## PS2 [No. 164]
optB86b-vdW results
volume: 18 Å³ per atom

## ScTc2SiC [No. 63], (001) slab
r2SCAN meta-GGA results
work function: 3.8 eV

## Be2SiO4 [R-3], temperature: 300
Boltzmann equation in PBEsol results
mean lattice thermal conductivity at 300 K by the Boltzmann equation in PBEsol: 56.22 W/(m K)
lattice thermal conductivity in its worst direction at 300 K by the Boltzmann equation in PBEsol: 46.42 W/(m K)
ratio of the best direction's lattice thermal conductivity to the worst's at 300 K by the Boltzmann equation in PBEsol: 1.63
mean width of the phonons, as a share of their frequency, at 300 K by the Boltzmann equation in PBEsol: 0.30 %
share of the lattice thermal conductivity that is tunnelling between modes at 300 K by the Boltzmann equation in PBEsol: 2.00 %

## Fe3O5 [C2/c]
r²SCAN+U results
formation energy: -1.5 eV per atom